Calculated properties

crystal & space group & system & theory & lattice constant a [Å] & lattice constant b [Å] & lattice constant c [Å] & density [g/cm³] & mean distance to the nearest neighbour [Å] & shortest distance from Te to its first shell of neighbours [Å] \\
\hline
C12H10P2Te2 & P1 & at 2 GPa & rVV10 & 4.186 & 9.109 & 9.341 & 2.561 & 1.305 & 2.138 \\